DFT results

trigonal RhCo$_5$Ni$_4$ (P3m1) | r²SCAN | magnetization M 1.28 μB per atom
orthorhombic TiCr$_2$NbO$_8$ (C222), P = 3 GPa | vdW-DF-cx | magnetization M 0.42 μB per atom
trigonal Li$_2$ReCl$_6$ (P-31m) | r2SCAN+rVV10 (remark: not the ground state) | magnetization M 0.33 μB per atom
CoPtAs (F-43m) | rSCAN | magnetization M 0.33 μB per atom
D019 MoCo3 (P63/mmc), -1% uniaxial strain along [1-100] | HISS | magnetization M 1.46 μB per atom
rhombohedral Sc$_3$Fe$_2$Ru$_6$Ni (R-3m) | r²SCAN | magnetization M 0.48 μB per atom
cubic NiRhPdGa (F-43m) | DFT-LDA | magnetization M 0.16 μB per atom
orthorhombic iron distannide (FeSn$_2$) (Fddd), AFM, alternating (001) planes | HSE | magnetization M 0.00 μB per atom
Cr2BiTe6 (P-31m) | HSE | magnetization M 0.52 μB per atom
trigonal Na$_2$LiTiCl$_6$ (P-3m1) | GGA-PBEsol | magnetization M 0.10 μB per atom
orthorhombic MgV$_2$O$_5$ (Cmcm) | PBEsol+U | magnetization M 0.25 μB per atom
tetragonal IrCoAl$_2$ (P4/mmm), +2% isotropic strain within the (001) plane | DFT-LDA | magnetization M 0.00 μB per atom
tetragonal Hf$_2$Pt$_2$Co$_2$ZnGa (P-4m2), P = 3 GPa | GGA-PBEsol | magnetization M 0.27 μB per atom
orthorhombic VW$_3$O$_8$ (Immm), uniaxial ε_[001] = -3.6%, ε$_⊥$ = 0 | r²SCAN | magnetization M 0.06 μB per atom
rhombohedral HfCuF$_6$ (R-3) | TASK | magnetization M 0.12 μB per atom
tetragonal Fe$_8$Hg (I4/mmm) | r²SCAN | magnetization M 2.43 μB per atom
trigonal V$_3$Si$_5$C$_8$ (P3m1) | GGA-PBEsol (remark: doubtful: the cells may be in different spin or electronic states, so their differences needn't come from the stated change) | magnetization M 0.01 μB per atom
tetragonal LaCoPtSi$_2$ (P4/nmm) | HSE | magnetization M 0.15 μB per atom
rhombohedral CoHfF$_6$ (R-3) | HSE | magnetization M 0.38 μB per atom
tetragonal Mn$_4$CoPtNi$_4$ (P4/m), (001)-plane biaxial strain: +3%, cell clamped out of plane | r²SCAN (remark: not the ground state) | magnetization M 1.98 μB per atom
monoclinic CuMnOF$_3$ (P2$_1$) | PBE+U | magnetization M 0.00 μB per atom
orthorhombic FePd$_3$Pt$_5$ (Imm2), AFM, alternating (001) planes | HSE | magnetization M 0.00 μB per atom
tetragonal TbMnSb$_2$ (P4/nmm), (001)-plane biaxial strain: +2.4%, cell clamped out of plane | r²SCAN | magnetization M 1.53 μB per atom
CaRuO4 (I41/amd) | r²SCAN | magnetization M 0.00 μB per atom
rhombohedral CsTiS$_2$ (R3m) | HSE | magnetization M 0.25 μB per atom
tetragonal Sc$_2$CoGa (P4/mmm) | r2SCAN+rVV10 | magnetization M 0.19 μB per atom
cubic Mn$_6$PtAl (Pm-3) | r2SCAN+rVV10 | magnetization M 2.83 μB per atom
tetragonal Cs$_3$MnO$_4$ (I-42m), lattice fixed to that of Cs$_3$ReO$_4$ | r²SCAN | magnetization M 0.25 μB per atom
tetragonal NaErO$_2$ (I4$_1$/amd) | r²SCAN | magnetization M 0.75 μB per atom
monoclinic VPd$_6$Au$_2$ (C2/m), [001]–[010] shear strain: +3% | r²SCAN | magnetization M 0.21 μB per atom
Mn3Sn (P63/mmc) | DFT-LDA | magnetization M 1.04 μB per atom
trigonal PbFe$_2$F$_6$ (P-31m) | GGA-PBEsol | magnetization M 0.89 μB per atom